HSE06@PBE gives the (11-20) surface plane of BeCdZnSe3 [P3m1, no. 156] (7.9 Å film) an ionization potential of 6.39 eV.